r²SCAN gives interstitial Si (Si(i)) in tetragonal Gd2Mo3O12 (#113) (remark: with one Mo atom pushed out of its site, with the framework broken) a binding energy Eb of one inserted Si atom of -0.14 eV. r²SCAN gives orthorhombic Ge2Ni3Ru (#26) a heat of formation of -0.24 eV atom⁻¹. HSE06 predicts that triclinic BrGdO4W (#2) has a calculated direct band gap of 3.96 eV. r²SCAN predicts that tetragonal CuS2Zn (#122) has a shear modulus of elasticity of 21 GPa and an elastic modulus of 57 GPa.